Calculated properties

formula & case & method & remark & result \\
\hline
amorphous In-Ga-Zn oxide (In:Ga:Zn = 4:1:1) & In atom (bonded to 6 O; 3.83 Å from the defect) at an O vacancy (charge 0; the missing O was bonded to 3 In and 1 Zn; nearest metals In at 1.9 Å, In at 2.0 Å, In at 2.4 Å, Zn at 2.7 Å and Ga at 3.6 Å) & HSE06 on r2SCAN geometries & such values missed their lab check, which had only other elements; a learned potential made the glass; it may ionize in a larger cell & ¹¹⁵In quadrupole coupling C_Q (eQV_zz/h) 192 MHz \\
non-crystalline InGaZnO4 formed by cooling at 270 kelvin per picosecond & In atom (bonded to 6 O; 3.88 Å from the defect) at an O vacancy holding two H (charge 0; as two H on metals; the missing O was bonded to 2 Ga and 1 Zn; nearest metals Zn at 1.8 Å, Ga at 2.0 Å, Ga at 2.2 Å, In at 3.6 Å and Zn at 3.7 Å) & r²SCAN & such values missed their lab check, which had only other elements; a learned potential made the glass; includes a lasting rearrangement of the glass & ¹¹⁵In quadrupole coupling C_Q (eQV_zz/h) 148 MHz; electric field gradient asymmetry parameter 0.86 \\